{"formula": "BaAlSi", "sg": "P-6m2", "xc": "r2SCAN+rVV10", "ρ [g/cm³]": 3.86, "ΔE vs. competing phases [meV per atom]": -35, "cohesive energy per atom [eV atom⁻¹]": 4.08, "DOS at EF [per eV per atom]": 0.46}